compound	symmetry	system	functional	remark	calculated energy gap [eV]	expt.
ordered Ga$_{0.6}$Al$_{0.4}$Sb	-	(11-20) slab, roughly 9 Å in thickness, a {110} face of the cubic parent, outermost antimony substituted with bismuth	HSE06@PBE	-	1.0	-
CHf$_3$NZr	Amm2, No. 38	(010) face, 7.5-Å-thick slab	DFT-r2SCAN	-	0.0	-
LiMg$_2$	P6$_3$/mmc, No. 194	(0001) face, 7.6-Å-thick slab	r2SCAN+D3(BJ)	-	0.0	-
Al$_2$Ga$_4$NP$_5$	C2, No. 5	-	DFT-r2SCAN	-	1.3	-
ordered Hf$_{0.5}$Zr$_{0.5}$Se$_2$	C2/m, No. 12	freestanding sheet, layer number N = 1	DFT-HSE06	-	1.1	-
ScAlO3	R-3	-	DFT-PBE	-	4.4	-
LiS$_2$Sb	C2/c, No. 15	(001) face, 10.9-Å-thick slab	HSE03	doubtful: the k-points may have missed a band edge, or a crossing of bands	0.3	-
VN	P63mc	(11-20) surface, 4.5 Å film	BLYP	-	0.0	bulk VN (NaCl type, Fm-3m): band gap 0 eV (a metal, no gap)